DFT results

## Ca₂Bi (I4/mmm)
DFT-LDA results
formation energy: -0.86 eV/atom

## rock-salt CaSe (Fm-3m)
DFT (PBEsol) results
volume: 25.4 Å³/atom